Relaxed structures from a DFT study of Sn on In's site at the P core of the 90° Shockley partial in InP (F-43m)

They can include metastable forms and reference structures, such as a clean host or a free molecule. Learned potentials proposed many of the starting structures, and made any amorphous part.

The defect in the dipole's cell (In287P288Sn, net moment 1 μB), relaxed in r2SCAN:
576
Lattice="20.4103 -20.5032 0.021 22.9027 20.5032 -0.0398 0 0 16.707" pbc="T T T"
P 11.415 -10.674 0.018
In 21.087 -9.824 0.004
In 28.269 -9.823 0.007
P 21.139 -7.265 0.004
P 28.301 -7.268 0.015
In 8.951 -6.368 0.013
In 23.546 -6.399 0.004
In 30.681 -6.4 0.041
P 30.78 -3.854 0.02
P 37.7 -3.932 -0.009
P 8.851 -3.813 0.013
P 23.677 -3.844 0.007
In 3.966 -2.979 0.001
In 18.924 -2.987 0.003
In 26.073 -2.95 0.009
P 19.352 -0.454 -0.002
In 8.183 0.405 0.034
P 36.876 2.939 -0.016
P 22.07 2.988 -0.002
P 29.362 2.963 -0.012
In 17.377 3.896 0.001
In 24.49 3.861 -0.002
P 31.879 6.34 0.029
P 17.443 6.44 0.008
P 24.599 6.418 -0.001
In 34.298 7.242 -0.015
In 19.835 7.279 -0.001
In 27.021 7.265 0.003
P 12.643 9.805 -0.017
P 19.843 9.831 0.003
P 27.053 9.827 -0.007
In 15.045 10.624 0.028
In 22.24 10.692 -0.01
In 29.474 10.681 0.002
P 22.183 13.25 -0.021
P 29.44 13.245 -0.019
In 17.387 14.026 -0.013
In 24.589 14.104 -0.026
P 3.534 -0.441 0.062
In 31.842 3.752 0.096
P 14.994 13.171 0.075
In 14.539 0.594 0.2
In 33.184 -3.071 0.266
P 33.924 -0.605 0.85
In 12.051 0.595 1.466
P 35.991 -0.627 1.721
P 12.751 -3.72 1.929
In 12.672 -6.299 2.029
P 30.002 -0.477 2.01
In 25.313 0.455 2.047
In 40.865 0.451 2.033
P 11.422 3.041 2.016
In 6.751 3.893 2.032
In 13.783 3.945 2.049
In 9.06 7.277 2.034
P 20.844 16.639 2.049
In 23.231 17.509 2.043
P 22.853 20.056 2.042
P 17.624 -17.506 2.081
In 20.034 -16.647 2.09
P 19.911 -14.093 2.09
P 27.079 -14.061 2.069
In 15.025 -13.268 2.093
In 22.316 -13.241 2.092
P 15.034 -10.689 2.091
P 22.284 -10.684 2.09
P 29.446 -10.682 2.083
In 31.853 -9.898 2.092
In 10.214 -9.766 2.111
In 17.461 -9.826 2.094
In 24.68 -9.82 2.095
P 31.845 -7.36 2.086
P 17.516 -7.259 2.1
P 24.72 -7.266 2.092
P 10.231 -7.178 2.1
In 19.942 -6.406 2.096
In 27.115 -6.41 2.1
P 27.224 -3.858 2.084
P 5.223 -3.817 2.101
P 20.088 -3.848 2.106
In 36.514 -3.133 2.086
In 22.509 -2.969 2.094
In 29.616 -3.013 2.103
In 7.646 -2.915 2.139
In 15.276 -2.928 2.063
P 15.898 -0.441 2.122
P 22.888 -0.428 2.093
In 4.784 0.429 2.128
In 18.271 0.422 2.115
P 4.388 2.976 2.069
P 18.505 2.979 2.089
P 25.694 2.997 2.085
In 35.535 3.718 2.068
In 28.153 3.83 2.086
In 20.898 3.851 2.092
P 35.503 6.316 2.062
P 21.005 6.409 2.09
P 28.237 6.398 2.09
P 13.836 6.482 2.082
In 30.675 7.232 2.121
In 16.245 7.259 2.095
In 23.407 7.279 2.088
P 16.244 9.806 2.112
P 23.437 9.839 2.082
P 30.706 9.816 2.09
In 18.637 10.66 2.091
In 25.849 10.697 2.081
P 18.581 13.211 2.084
P 25.811 13.259 2.068
In 20.97 14.084 2.069
In 28.229 14.126 2.072
In 34.225 -6.53 2.213
P 33.025 2.877 2.235
P 7.237 -0.376 2.252
P 34.165 -3.997 2.385
In 32.324 0.408 2.599
P 12.314 -0.419 3.856
P 39.576 -0.436 4.042
In 37.097 0.43 3.958
In 11.642 -2.885 4.089
In 1.141 0.434 4.148
In 28.823 0.428 4.062
P 14.917 2.978 4.124
P 36.85 2.971 4.134
P 7.872 3.106 4.142
In 39.287 3.84 4.121
In 10.262 3.937 4.114
P 10.254 6.481 4.123
P 24.441 16.647 4.136
In 19.644 17.528 4.121
P 21.227 -17.519 4.177
In 23.626 -16.662 4.182
P 16.275 -14.104 4.175
P 23.504 -14.107 4.18
In 25.897 -13.253 4.174
In 18.695 -13.247 4.177
P 11.42 -10.681 4.191
P 18.676 -10.687 4.178
P 25.851 -10.7 4.178
In 28.245 -9.873 4.174
In 13.833 -9.768 4.17
In 21.088 -9.831 4.179
P 21.14 -7.273 4.179
P 28.25 -7.332 4.18
P 13.861 -7.184 4.151
In 30.659 -6.586 4.188
In 16.312 -6.366 4.186
In 23.542 -6.399 4.178
In 9.03 -6.238 4.191
P 30.637 -4.067 4.166
P 37.709 -3.903 4.183
P 16.426 -3.803 4.196
P 23.685 -3.845 4.177
P 9.065 -3.631 4.198
In 3.942 -2.992 4.18
In 18.892 -2.968 4.19
In 26.088 -2.977 4.171
P 3.542 -0.448 4.173
P 26.433 -0.433 4.156
In 14.709 0.402 4.198
In 21.757 0.44 4.209
P 29.35 2.949 4.195
P 22.08 2.989 4.18
In 17.309 3.827 4.168
In 24.497 3.864 4.172
P 31.877 6.348 4.235
P 17.407 6.386 4.181
P 24.613 6.425 4.174
In 19.803 7.247 4.176
In 34.306 7.235 4.157
In 12.65 7.289 4.171
In 27.034 7.284 4.174
P 12.639 9.831 4.176
P 19.827 9.803 4.175
P 27.079 9.853 4.166
In 15.051 10.612 4.207
In 22.223 10.676 4.17
In 29.503 10.731 4.17
P 22.171 13.233 4.158
P 29.509 13.313 4.154
In 17.395 14.046 4.178
In 24.576 14.092 4.153
P 19.335 -0.435 4.253
In 31.846 3.767 4.319
P 15.026 13.151 4.25
In 8.358 0.587 4.382
In 32.925 -3.118 4.462
P 32.252 -0.635 5.093
In 10.842 0.588 5.655
P 30.19 -0.623 5.967
P 36.147 -0.499 6.1
In 40.824 0.434 6.136
In 29.586 -3.111 6.236
P 11.428 3.039 6.178
In 13.817 3.861 6.228
P 13.829 6.422 6.245
P 35.557 6.405 6.247
In 9.062 7.272 6.223
P 25.802 13.243 6.24
In 20.97 14.093 6.243
In 28.218 14.103 6.237
P 20.839 16.652 6.212
In 23.227 17.523 6.22
P 22.854 20.073 6.188
P 17.599 -17.517 6.253
In 20.017 -16.661 6.262
P 19.901 -14.103 6.268
P 27.079 -14.067 6.276
In 22.308 -13.251 6.268
In 15.071 -13.221 6.264
P 15.054 -10.655 6.255
P 22.276 -10.692 6.27
P 29.448 -10.682 6.263
In 31.849 -9.877 6.289
In 10.217 -9.768 6.278
In 17.48 -9.813 6.265
In 24.672 -9.827 6.261
P 17.534 -7.254 6.26
P 24.709 -7.274 6.27
P 31.845 -7.336 6.308
P 10.231 -7.18 6.276
In 19.958 -6.402 6.269
In 27.106 -6.439 6.263
In 12.671 -6.301 6.263
P 27.194 -3.889 6.272
P 5.202 -3.846 6.26
P 20.107 -3.848 6.265
P 12.739 -3.716 6.271
In 22.529 -2.973 6.27
In 36.515 -3.044 6.252
In 7.613 -2.923 6.263
In 15.243 -2.912 6.306
P 6.991 -0.434 6.315
P 22.947 -0.436 6.279
In 4.624 0.423 6.296
In 18.104 0.432 6.325
In 25.354 0.463 6.272
P 4.379 2.982 6.257
P 18.479 2.976 6.263
P 25.687 3.006 6.268
In 20.885 3.842 6.261
In 35.637 3.844 6.266
In 6.752 3.884 6.258
In 28.13 3.851 6.26
P 20.998 6.402 6.264
P 28.232 6.413 6.268
In 16.23 7.239 6.271
In 23.402 7.269 6.259
In 30.663 7.265 6.3
P 16.242 9.789 6.29
P 23.433 9.829 6.257
P 30.701 9.839 6.266
In 18.635 10.646 6.262
In 25.845 10.683 6.254
P 18.589 13.197 6.258
In 34.239 -6.528 6.35
P 34.199 -3.989 6.448
P 15.645 -0.374 6.425
P 33.22 2.939 6.411
In 33.861 0.462 6.761
P 10.571 -0.436 8.031
In 37.369 0.406 8.144
In 29.139 0.422 8.237
In 25.89 -13.203 8.347
In 28.27 -9.822 8.341
P 13.896 -7.229 8.328
P 37.704 -3.934 8.325
P 16.484 -3.84 8.35
In 11.268 -2.905 8.261
P 39.754 -0.454 8.268
P 26.643 -0.427 8.284
In 21.766 0.442 8.348
P 36.879 2.936 8.333
P 7.929 2.982 8.324
P 29.393 2.968 8.323
P 14.998 3.109 8.339
In 10.29 3.892 8.277
In 39.291 3.854 8.316
P 10.252 6.442 8.304
In 12.65 7.255 8.333
In 34.306 7.251 8.341
P 12.641 9.806 8.35
P 27.054 9.825 8.348
In 22.238 10.695 8.344
P 29.44 13.246 8.335
P 22.182 13.252 8.333
In 17.39 14.024 8.342
In 24.588 14.106 8.329
P 24.456 16.662 8.31
In 19.648 17.494 8.308
P 21.215 -17.521 8.353
In 23.612 -16.659 8.36
P 16.281 -14.09 8.357
P 23.508 -14.098 8.357
In 18.7 -13.236 8.359
P 11.418 -10.668 8.372
P 18.678 -10.674 8.359
P 25.87 -10.652 8.351
In 13.843 -9.799 8.351
In 21.091 -9.82 8.359
P 21.147 -7.26 8.364
P 28.303 -7.266 8.356
In 8.951 -6.368 8.367
In 16.336 -6.394 8.352
In 23.556 -6.392 8.364
In 30.686 -6.406 8.365
P 30.791 -3.854 8.361
P 8.85 -3.812 8.367
P 23.701 -3.833 8.363
In 3.965 -2.979 8.356
In 18.929 -2.984 8.358
In 26.106 -2.95 8.355
P 19.361 -0.451 8.354
P 3.533 -0.441 8.418
In 1.11 0.427 8.351
In 8.182 0.405 8.389
P 22.07 2.991 8.353
In 17.374 3.9 8.355
In 24.488 3.866 8.354
P 17.44 6.443 8.36
P 24.599 6.421 8.353
P 31.883 6.358 8.383
In 19.832 7.282 8.353
In 27.022 7.263 8.359
P 19.842 9.833 8.355
In 15.048 10.612 8.379
In 29.474 10.682 8.358
P 15 13.157 8.424
In 31.871 3.777 8.453
In 33.203 -3.081 8.598
In 14.535 0.596 8.555
P 33.961 -0.621 9.169
In 12.048 0.595 9.821
P 36.015 -0.637 10.061
P 12.751 -3.719 10.283
P 17.623 -17.506 10.435
In 20.033 -16.646 10.444
P 19.913 -14.091 10.445
P 27.078 -14.058 10.422
In 15.03 -13.264 10.447
In 22.319 -13.238 10.445
P 15.038 -10.685 10.445
P 22.29 -10.679 10.445
P 29.442 -10.682 10.428
In 17.464 -9.821 10.449
In 24.688 -9.816 10.443
In 27.127 -6.389 10.423
In 12.672 -6.298 10.383
P 27.241 -3.843 10.449
In 36.538 -3.142 10.428
In 22.525 -2.96 10.445
In 29.639 -3.016 10.445
In 15.277 -2.927 10.415
P 30.083 -0.488 10.405
P 22.952 -0.423 10.428
In 25.4 0.447 10.377
In 40.852 0.449 10.383
P 4.388 2.978 10.423
P 11.421 3.041 10.37
P 18.505 2.982 10.442
P 25.71 2.995 10.428
In 35.539 3.723 10.42
In 28.171 3.813 10.444
In 6.751 3.895 10.386
In 13.783 3.94 10.404
In 20.898 3.854 10.445
P 35.51 6.32 10.415
P 21.005 6.412 10.443
P 28.245 6.385 10.439
P 13.84 6.477 10.437
In 9.061 7.271 10.385
In 16.248 7.257 10.45
In 23.406 7.28 10.443
P 23.437 9.84 10.435
P 30.707 9.817 10.445
In 18.64 10.66 10.445
In 25.849 10.698 10.434
P 18.585 13.213 10.439
P 25.811 13.259 10.421
In 20.972 14.087 10.423
In 28.229 14.126 10.427
P 20.839 16.642 10.401
In 23.227 17.512 10.397
P 22.844 20.059 10.395
In 31.848 -9.918 10.461
In 10.215 -9.765 10.466
P 17.521 -7.255 10.455
P 24.739 -7.26 10.455
P 31.832 -7.347 10.473
P 10.231 -7.178 10.454
In 19.947 -6.4 10.451
P 5.222 -3.816 10.456
P 20.102 -3.841 10.458
In 7.645 -2.915 10.493
P 15.899 -0.44 10.473
In 4.782 0.43 10.483
In 18.271 0.425 10.467
In 30.679 7.233 10.481
P 16.249 9.803 10.466
In 34.256 -6.549 10.564
P 7.236 -0.376 10.607
P 33.041 2.885 10.577
P 34.196 -4.031 10.698
In 32.453 0.391 10.963
P 12.314 -0.419 12.21
In 37.082 0.422 12.321
In 11.642 -2.886 12.442
P 39.568 -0.437 12.396
P 21.229 -17.515 12.53
In 23.629 -16.655 12.535
P 16.275 -14.106 12.529
P 23.511 -14.098 12.533
In 18.694 -13.247 12.531
In 25.905 -13.242 12.528
P 11.421 -10.683 12.545
P 18.679 -10.686 12.531
P 25.865 -10.68 12.532
In 28.269 -9.885 12.529
In 13.833 -9.769 12.524
In 21.091 -9.828 12.533
P 21.147 -7.269 12.533
P 28.276 -7.309 12.539
P 13.861 -7.184 12.504
In 16.31 -6.364 12.538
In 23.547 -6.391 12.534
In 9.03 -6.239 12.545
P 37.705 -3.904 12.544
P 16.428 -3.801 12.546
P 23.693 -3.839 12.532
In 3.939 -2.99 12.534
In 18.894 -2.964 12.537
In 26.094 -2.963 12.538
P 3.537 -0.447 12.526
P 26.47 -0.428 12.512
In 1.135 0.436 12.5
In 14.709 0.399 12.55
In 21.78 0.438 12.538
In 28.889 0.397 12.495
P 14.919 2.974 12.477
P 22.086 2.988 12.526
P 36.843 2.965 12.49
P 7.872 3.107 12.496
In 17.31 3.827 12.522
In 39.281 3.835 12.477
In 10.262 3.936 12.468
In 24.507 3.855 12.522
P 17.409 6.387 12.537
P 24.616 6.419 12.523
P 10.254 6.482 12.477
In 19.805 7.247 12.53
In 34.307 7.231 12.511
In 12.654 7.277 12.526
In 27.038 7.277 12.522
P 12.65 9.823 12.531
P 19.829 9.804 12.529
P 27.08 9.848 12.517
In 22.225 10.677 12.524
In 29.503 10.729 12.525
P 22.172 13.235 12.512
P 29.509 13.311 12.508
In 17.404 14.048 12.534
In 24.576 14.093 12.507
P 24.437 16.648 12.49
In 19.64 17.529 12.477
Sn 30.664 -6.525 12.551
P 30.684 -4.027 12.553
P 9.065 -3.632 12.551
P 19.351 -0.433 12.594
P 29.36 2.939 12.553
P 31.881 6.339 12.589
In 15.065 10.603 12.565
P 15.035 13.142 12.611
In 8.358 0.587 12.735
In 31.852 3.753 12.671
In 33.041 -3.085 12.769
P 32.37 -0.672 13.322
In 10.842 0.588 14.009
P 30.213 -0.563 14.445
P 36.18 -0.499 14.491
In 40.816 0.432 14.493
P 11.429 3.039 14.532
P 22.849 20.074 14.542
P 17.598 -17.518 14.608
In 20.016 -16.661 14.616
P 19.902 -14.102 14.622
P 27.078 -14.064 14.631
In 15.065 -13.228 14.617
In 22.31 -13.249 14.623
P 15.051 -10.66 14.607
P 22.281 -10.688 14.623
P 29.445 -10.683 14.627
In 31.846 -9.897 14.631
In 10.216 -9.77 14.631
In 17.476 -9.815 14.617
In 24.678 -9.823 14.621
P 17.529 -7.256 14.611
P 24.725 -7.268 14.617
P 31.834 -7.326 14.639
P 10.231 -7.182 14.629
In 19.952 -6.403 14.619
In 12.67 -6.302 14.617
P 27.209 -3.867 14.635
P 5.202 -3.847 14.612
P 20.1 -3.849 14.614
P 12.739 -3.717 14.623
In 22.52 -2.972 14.62
In 29.587 -3.019 14.636
In 36.52 -3.043 14.623
In 7.613 -2.923 14.616
P 22.934 -0.437 14.622
In 4.623 0.424 14.648
In 25.342 0.457 14.618
P 4.379 2.983 14.61
P 18.482 2.975 14.614
P 25.691 3.001 14.619
In 20.889 3.837 14.611
In 28.137 3.85 14.618
In 35.621 3.829 14.622
In 6.752 3.886 14.612
In 13.819 3.855 14.581
P 13.835 6.415 14.598
P 21 6.399 14.616
P 28.231 6.413 14.619
P 35.552 6.394 14.601
In 16.233 7.238 14.627
In 9.063 7.266 14.579
In 23.405 7.265 14.61
P 23.434 9.826 14.608
P 30.702 9.833 14.619
In 18.64 10.646 14.618
In 25.846 10.681 14.604
P 18.592 13.198 14.614
P 25.802 13.241 14.592
In 20.973 14.096 14.597
In 28.218 14.103 14.59
P 20.834 16.654 14.57
In 23.223 17.524 14.574
In 34.259 -6.506 14.701
In 27.114 -6.406 14.654
In 15.244 -2.913 14.657
P 6.991 -0.434 14.668
In 18.111 0.43 14.668
In 30.665 7.257 14.653
P 16.246 9.788 14.652
P 34.199 -3.981 14.82
P 15.651 -0.375 14.774
P 33.208 2.91 14.769
In 33.859 0.42 15.076
P 10.572 -0.436 16.384
In 28.999 0.414 16.545
In 37.377 0.411 16.53
In 11.269 -2.905 16.614
P 39.76 -0.453 16.635
In 10.29 3.891 16.631
P 21.215 -17.521 16.706
In 23.612 -16.659 16.714
P 16.278 -14.09 16.711
P 23.508 -14.099 16.711
In 18.698 -13.238 16.712
In 25.89 -13.204 16.704
P 18.674 -10.677 16.711
P 25.869 -10.653 16.709
In 13.839 -9.804 16.703
P 13.893 -7.233 16.681
In 16.332 -6.397 16.705
P 16.48 -3.843 16.703
P 26.52 -0.428 16.687
In 1.111 0.427 16.703
In 21.754 0.441 16.694
P 7.93 2.982 16.677
P 14.999 3.108 16.694
In 39.288 3.854 16.671
P 10.253 6.442 16.66
In 12.652 7.255 16.679
P 24.457 16.661 16.661
In 19.645 17.494 16.67
